free-standing ($\bar{1}$11) slab of monoclinic (P21/c) Hf$_{0.5}$Zr$_{0.5}$O$_{2}$ with 6 cation layers, Hf and Zr in alternate planes, 2×1 cell, bare, doped with 1 Si for Hf per 88 Å² cell, dopants in the second cation layer by one-shot HSE06 on r²SCAN+rVV10 orbitals and geometries (remark: not checked against measurements; the k-mesh can miss a band edge) -> IP (surface near the dopants) 7.40 eV, ionisation energy of the far face 7.59 eV, surface electron affinity on the side of the slab closer to the dopants 2.34 eV, electron affinity E$_{ea}$ of the film face away from the dopants 2.52 eV, calculated E$_{gap}$ (counting any surface states) 5.06 eV
zinc-blende boron nitride, complex formed by an interstitial hydrogen atom and substitutional silicon on the boron site, charge +1, spin 1/2, about C3v symmetry, nucleus: N with 3 B at 1.57 Å and 1 Si at 1.70 Å, 3.32 Å from the atom with the most spin by r²SCAN on HSE06 geometries (remark: this charge is never the stable one; in a test radical the isotropic part was over 25% off the all-electron value) -> isotropic ¹⁴N hfcc 5.04 MHz, axial part b of the ¹⁴N hyperfine interaction (A∥ = a$_{iso}$ + 2b) 0.38 MHz
Zn migration along the hcp Ru (20$\bar{2}$1)[1$\bar{2}$10] symmetric tilt GB by RPBE (remark: the same calculation in r2SCAN missed its lab check) -> Zn–V pair migration energy along [1$\bar{2}$10] (Ru sites) 1.29 eV, Zn–V pair migration energy along [10$\bar{1}$$\bar{4}$] (Ru sites) 2.63 eV
quartz (silica) in P3$_{2}$21, complex formed by an interstitial lithium atom and substitutional aluminum on the silicon site, ground-state configuration in each charge state by DD-r²SCAN (remark: not checked against measurements) -> donor level (+1/0) above E$_{v}$ 1.99 eV, d(E$_{T}$ − E$_{V}$)/dp, +1/0 level 17 meV/GPa, d[E$_{C}$ − ε(+1/0)]/dP 111 meV/GPa
reaction Ni(EtCp)2(g) + 37 O3(g) → Ni(s) + 14 CO2(g) + 37 O2(g) + 9 H2O(g) by rev-vdW-DF2 (remark: this method missed its lab check, putting depositions too far uphill) -> reaction energy (electronic) -125.66 eV, reaction free energy ΔG(T = 200 °C, p$_{i}$ = 1 bar for each gas) -140.09 eV, reaction free energy ΔG(T = 300 °C, p$_{i}$ = 1 bar for each gas) -143.23 eV, reaction free energy ΔG(T = 400 °C, p$_{i}$ = 1 bar for each gas) -146.29 eV
CoH(PF$_{3}$)$_{4}$ on Si-terminated CoSi$_{2}$(111) with 5.4 Cl atoms per nm² preadsorbed, slab area 1.49 × 10⁻¹⁴ cm² per cell by r²SCAN+rVV10//rev-vdW-DF2 (remark: the same calculation in rev-vdW-DF2 missed its lab check on clean surfaces) -> ΔE$_{ads}$ (negative for stable adsorption) -0.85 eV, change in adsorption energy relative to the clean surface (positive = weaker binding) -0.24 eV
zirconium carbide in Fm$\bar{3}$m, vacancy-mediated migration of zinc, Zr-substitutional, in a pair with V_Zr, rich limits at Δμ$_{i}$ = 0 or zero vacancy formation energy, whichever is reached first, without other compounds by PBEsol on r²SCAN geometries (remark: the same calculation in r2SCAN missed its lab check; a lower path may be missing; diffusion in real samples may be far faster) -> Q with thermal equilibrium vacancies (Zr-rich limit) 8.69 eV, Q with thermal equilibrium vacancies (C-rich limit) 7.72 eV
the aqueous half-reaction [TiOCl2(OH)(H2O)2]⁻ + e⁻ ⇌ [TiCl2(OH)3(H2O)]²⁻ by ωB97M-V/SMD//B3LYP-D4 with 12 explicit outer waters (remark: the method's mean absolute error on like measurements is 0.19 V) -> standard-state reduction potential referenced to SHE -0.50 V
gaseous Se(NEtMe)2, name: bis(ethylmethylamido)selenium by PBE0-D3(BJ)//ωB97X-D3(BJ) (remark: not checked against measurements) -> first vertical ionization energy 7.64 eV, EA_ad (anion is a loosely bound fragment complex) 0.11 eV, VDE of the anionic complex of weakly interacting fragments 2.01 eV
m-ZrO$_{2}$($\bar{1}$11) fluorinated to 18.0 F per nm², reaction Zr(CF3COO)* + F* + CF3COOH(g) → Zr(CF3COO)2* + HF(g) at a top Zr atom (originally bonded to 6 F; already out on the surface, 6.4 Å from its lattice site), rebuilt surface structure, A$_{cell}$ = 1.33 nm² by r²SCAN+rVV10 (remark: not checked against measurements; a state may be metastable; the surface has many rebuilt forms, and lower ones may exist; the surface is metastable, as it has a lower form) -> energy change on ligand uptake -0.40 eV
gaseous Sc(tBu)Cl2, name: (tert-butyl)dichloroscandium by binary-encounter-Bethe (BEB) theory on G0W0 levels//ωB97X-D3(BJ) (remark: not checked against measurements) -> electron-impact total ionization cross section (TICS) at 70 eV 22.4 Å², electron-impact total ionization cross section (TICS) at 100 eV 21.6 Å², electron-impact total ionization cross section (TICS) at 200 eV 16.8 Å², electron-impact total ionization cross section (TICS) at 500 eV 9.72 Å², electron-impact total ionization cross section (TICS) at 1000 eV 5.85 Å²
amorphous indium-gallium oxide (2:1 In:Ga), O atom (bonded to 2 In and 1 Ga; 2.71 Å from the defect) at an O vacancy (charge 0; the missing O was bonded to 4 In; nearest metals In at 1.7 Å, In at 1.9 Å, In at 2.3 Å, In at 2.4 Å and Ga at 3.5 Å) by HSE06 on r²SCAN geometries (remark: such values missed their lab check; a learned potential made the glass; it may ionize in a larger cell) -> ¹⁷O NMR quadrupolar coupling parameter C_Q 5.41 MHz
amorphous In-Ga oxide (In:Ga = 1:2), O atom (bonded to 2 Ga; 2.62 Å from the defect) at an O vacancy holding two H (charge 0; as two H on metals; the missing O was bonded to 3 Ga; nearest metals Ga at 1.9 Å, Ga at 2.3 Å, Ga at 2.4 Å, Ga at 2.9 Å and Ga at 3.0 Å) by r²SCAN (remark: such values missed their lab check; a learned potential made the glass) -> ¹⁷O NMR quadrupolar coupling parameter C_Q -7.43 MHz, quadrupolar asymmetry parameter η$_{Q}$ 0.08
HfO2/SiO2 on Si0.5Ge0.5(001) strained to Si, O vacancy (charge 0; 2.3 Å into the amorphous SiO2 from the Si0.5Ge0.5/SiO2 interface at the channel's upper face; nearest its centre are Si at 1.2 Å, Si at 1.4 Å and O at 2.2 Å) in a stack by PBEsol on HSE06 geometries (remark: atoms' shifts narrowly missed their lab check; one small model of the interface; the alloy is an ordered stand-in) -> Si 2p ΔBE due to the defect (initial state, single atom, r = 1.2 Å from the defect centre) -0.12 eV, Si 2p ΔBE due to the defect (initial state, single atom, r = 1.4 Å from the defect centre) -0.09 eV, O 1s ΔBE due to the defect (initial state, single atom, r = 2.2 Å from the defect centre) 0.01 eV, initial-state O 1s core-level shift (CLS) in binding energy due to the defect for a single atom at 2.3 Å from its centre (lower in value of 2 inequivalent sites there) 0.02 eV, defect-induced O 1s XPS binding energy shift in the initial-state approximation, averaged over the 2 atoms forming the higher-valued of 2 sets located 2.3 Å from the center of the defect 0.11 eV, O 1s ΔBE due to the defect (initial state, single atom, r = 2.6 Å from the defect centre) -0.08 eV
[Au(C$_{3}$H$_{3}$O$_{4}$)(H$_{2}$O)] in water, linear, singlet, ligand bound by 1 carboxyl O, protonated at carboxyl O; ligand, in any protonation state: malonate by ωB97M-V/SMD//B3LYP-D4 with no outer waters -> intrinsic atomic orbital (IAO) charge of the Au atom 0.55 e, q$_{IAO}$(malonate) -0.74 e, IAO fragment charge of coordinated H2O 0.18 e, most positive H atomic charge (IAO) 0.454 e
clean m-ZrO$_{2}$($\bar{1}$11), C atom (bonded to 2 H, N and C; one of 3 alike) of intact adsorbed Zr(NEtMe)4, at a coverage of 0.75/nm² by r²SCAN ΔSCF on r²SCAN+rVV10 geometries (remark: its lab check passed, but had no case like this) -> C 1s core ionization energy (relative to the vacuum level of the surface with no adsorbate, calibrated using one experimental peak) 290.31 eV
amorphous indium-zinc oxide (1:1 In:Zn), O atom (bonded to 1 In and 3 Zn; 2.76 Å from the defect) at an O vacancy holding two H (charge +2; as one H on metal and a hydroxyl; the missing O was bonded to 3 In; nearest metals In at 1.9 Å, In at 2.3 Å, In at 2.7 Å, Zn at 3.3 Å and Zn at 3.4 Å) by LAK on r²SCAN geometries (remark: such values missed their lab check; a learned potential made the glass; includes a lasting rearrangement of the glass) -> ¹⁷O NMR quadrupolar coupling parameter C_Q 1.17 MHz
zinc telluride, substitutional scandium on the zinc site by r²SCAN+rVV10 -> QTAIM charge of the Sc atom with the defect in the +1 charge state 1.68 e, QTAIM charge of the Sc atom with the defect in the -1 charge state 1.57 e
polar orthorhombic Hf$_{0.5}$Zr$_{0.5}$O$_{2}$ (space group Pca2_1) with 6.25% of the cations replaced by Ba and 6.25% by W, fully relaxed (zero stress), one Hf$_{14}$Zr$_{14}$Ba$_{2}$W$_{2}$O$_{64}$ SQS realization, single ferroelectric domain, Voigt axes 1 ∥ long lattice vector and 3 ∥ P counted from fluorite by GGA-PBEsol (remark: not checked against measurements) -> piezoelectric stress constant e33 -1.87 C m⁻², piezoelectric stress constant e31 -2.56 C m⁻², piezoelectric stress constant e32 -1.68 C m⁻², piezoelectric stress constant e15 -0.31 C m⁻², piezoelectric stress constant e24 0.72 C m⁻²
sinoite (disilicon dinitride oxide), complex formed by substitutional phosphorus on the silicon site and substitutional carbon on the nitrogen site, charge state +1, C1 symmetry by r²SCAN -> P–O bond length at the defect 1.561 Å, C–P bond length at the defect 1.730 Å, net integrated spin magnetization 1 μB
Os(CO)₄Cl₂(s), molecular crystal, space group C2/c, 2 formula units per primitive cell by r²SCAN+rVV10//rev-vdW-DF2 (remark: the same calculation in rev-vdW-DF2 missed its lab check on differences between like compounds) -> vibrationless sublimation energy Δ$_{sub}$E at 0 K 103.7 kJ/mol, enthalpy change on sublimation at 298 K 98.4 kJ/mol
bilayer of GaSe-type GaInS2 (S-In-Ga-S from the bottom) on SnSe2 in AbC CaaC stacking, stacking notation starts at the bottom, capitals mark anions, common in-plane lattice imposed on the layers by rev-vdW-DF2 (remark: not checked against measurements) -> electrostatic potential step Δφ across the slab (vacuum above minus below) 276.6 mV
a 5-atom Mn cluster on bare C54-TiSi2(001), lowest heaped or upright form by r²SCAN+rVV10 (remark: the thin slab distorts; the surface is metastable, as it has a lower form) -> d$_{min}$(Mn-Mn) in the cluster 2.63 Å, minimum distance to surface Si atoms 2.44 Å, q$_{B}$(cluster) 0.48 e, μ$_{spin}$(cluster), Hirshfeld 11.5 μB, adhesion energy relative to the free cluster frozen in its supported geometry (positive = bound) 9.35 eV
NF$_{3}$ adsorbed on fluorinated β-Ga$_{2}$O$_{3}$(010) with 2.9 terminal and 8.7 bridging F per nm², non-dissociative adsorption, θ = 0.73 nm⁻² by r²SCAN+rVV10 (remark: the surface is metastable, as it has a lower form) -> slab deformation energy 0.11 eV, deformation energy of the adsorbate 0.05 eV, adsorbate-surface interaction energy E$_{int}$ at the adsorbed geometry -0.71 eV, nonlocal dispersion contribution to the adsorption energy -0.19 eV, zero-point energy change upon adsorption (ΔZPE) 0.06 eV, highest-frequency harmonic mode of the adsorbate 1099 1/cm
LaCl$_{3}$(10$\bar{1}$0) facet, reaction La* + 3 Cl* + 2 C2H6(g) → La vacancy + LaCl(C2H5)2(g) + 2 HCl(g) at a top La atom (originally bonded to 8 Cl), periodic surface cell, 1.96 nm² in area by HSE06-D3(BJ)//r²SCAN+rVV10 (remark: r2SCAN+rVV10 missed its lab check on which materials etch) -> overall reaction energy per atom removed 10.37 eV
Sc-doped m-HfO$_{2}$ (P21/c), 6.25 cat% Sc, with 1.56% compensating O vacancies, Hf$_{30}$Sc$_{2}$O$_{63}$ SQS supercell, one configuration, matched to the polar phase's (111) plane at -1% biaxial strain, own lowest-energy orientation by r²SCAN (remark: not checked against measurements; the monoclinic phase is strongly distorted) -> energy above the polar Pca2_1 film 8.4 meV per formula unit
gaseous PH2(SiH3), name: (silyl)phosphine by binary-encounter-Bethe (BEB) theory on G0W0 levels//ωB97X-D3(BJ) (remark: not checked against measurements) -> electron-impact total ionization cross section (TICS) at 100 eV 8.57 Å², electron-impact total ionization cross section (TICS) at 200 eV 6.26 Å², electron-impact total ionization cross section (TICS) at 500 eV 3.43 Å², electron-impact total ionization cross section (TICS) at 1000 eV 2.02 Å²
amorphous In-Ga-Zn oxide (In:Ga:Zn = 1:4:1), O atom (bonded to 1 In, 2 Ga and 1 Zn; 3.16 Å from the defect) at an O vacancy (charge 0; the missing O was bonded to 3 In and 1 Ga; nearest metals Ga at 1.6 Å, In at 1.8 Å, In at 2.6 Å, In at 2.7 Å and Ga at 3.2 Å) by LAK on r²SCAN geometries (remark: such values missed their lab check; a learned potential made the glass) -> ¹⁷O NMR quadrupolar coupling parameter C_Q 3.36 MHz
sapphire (aluminum oxide), interstitial tantalum atom, charge +1, spin 1, about S6 symmetry, nucleus: Al with 6 O at 1.82 to 2.01 Å, 2.87 Å from the atom with the most spin, mean of 6 alike by r²SCAN on HSE06 geometries (remark: the sign means little, as η is near 1) -> ²⁷Al C$_{Q}$ 3.13 MHz
magnesium oxide (111) surface in Fm$\bar{3}$m, outermost O atom on one side of a stepped slab, thickness 17.0 Å, in-plane cell 5.93 Å × 5.93 Å, cell angle 60° by r²SCAN (remark: may depend on the slab's thickness) -> partial charge from Bader analysis -1.62 e, shortest oxygen-magnesium distance 1.917 Å
Ni at the Σ3 (112)[1-10] symmetric tilt grain boundary in fcc Al, interstitial, 1.28 solute atoms per nm² by r²SCAN + Landauer transport (remark: this method missed its lab check on pure metals' clean boundaries; the solute changed the boundary's structure; may not be converged) -> change in specific resistance relative to the clean grain boundary 0.085 fΩ m², resistance-area product 0.423 fΩ m², mean electron reflection probability 37.5 %, G/A (Landauer) 0.8857 ×10¹⁵ S/m²
NO adsorbed on Ge(100)-(2×1), with one OH and one H on each dimer, and every OH on the same side of the row, coverage 0.78 per nm², intact by ωB97M-V//r²SCAN+rVV10 (remark: not checked against measurements; at best metastable, as a reacted form is lower in r2SCAN+rVV10) -> binding energy to the surface (negative if bound) -0.22 eV